First-principles data

r²SCAN run on Hf3GaC (Cmcm) finished: vib. free energy (50 K) = 41 meV/atom, vib. free energy (100 K) = 37 meV/atom, vib. free energy (200 K) = 20 meV/atom, vib. free energy (298 K) = -8 meV/atom, vib. free energy (600 K) = -132 meV/atom, vib. free energy (1000 K) = -356 meV/atom
r²SCAN run on HfF₄ (No. 14) finished: vib. free energy (50 K) = 56 meV/atom, vib. free energy (100 K) = 55 meV/atom, vib. free energy (200 K) = 45 meV/atom, vib. free energy (298 K) = 27 meV/atom, vib. free energy (600 K) = -67 meV/atom, vib. free energy (1000 K) = -248 meV/atom
r²SCAN run on Na₂SnF₆ (No. 136) finished: vib. free energy (50 K) = 49 meV/atom, vib. free energy (100 K) = 46 meV/atom, vib. free energy (200 K) = 32 meV/atom, vib. free energy (298 K) = 9 meV/atom, vib. free energy (600 K) = -101 meV/atom, vib. free energy (1000 K) = -304 meV/atom
r2SCAN+rVV10 run on NaCdSb (No. 62) finished: vib. free energy (50 K) = 18 meV/atom, vib. free energy (100 K) = 11 meV/atom, vib. free energy (200 K) = -19 meV/atom, vib. free energy (298 K) = -60 meV/atom, vib. free energy (600 K) = -230 meV/atom, vib. free energy (1000 K) = -516 meV/atom
r²SCAN run on LaAsO3 (P21/c) finished: vib. free energy (50 K) = 58 meV/atom, vib. free energy (100 K) = 56 meV/atom, vib. free energy (200 K) = 44 meV/atom, vib. free energy (298 K) = 24 meV/atom, vib. free energy (600 K) = -76 meV/atom, vib. free energy (1000 K) = -264 meV/atom
r²SCAN run on BaPtO₃ (No. 186) finished: vib. free energy (50 K) = 59 meV/atom, vib. free energy (100 K) = 56 meV/atom, vib. free energy (200 K) = 42 meV/atom, vib. free energy (298 K) = 21 meV/atom, vib. free energy (600 K) = -81 meV/atom, vib. free energy (1000 K) = -272 meV/atom
r²SCAN run on Sr₆Mg₂₃ (No. 225) finished: vib. free energy (50 K) = 28 meV/atom, vib. free energy (100 K) = 24 meV/atom, vib. free energy (200 K) = 4 meV/atom, vib. free energy (298 K) = -27 meV/atom, vib. free energy (600 K) = -165 meV/atom, vib. free energy (1000 K) = -409 meV/atom
r2SCAN+rVV10 run on ordered AgInTe₀.₅Se₁.₅ (No. 5) finished: vib. free energy (50 K) = 20 meV/atom, vib. free energy (100 K) = 11 meV/atom, vib. free energy (200 K) = -19 meV/atom, vib. free energy (298 K) = -60 meV/atom, vib. free energy (600 K) = -232 meV/atom, vib. free energy (1000 K) = -519 meV/atom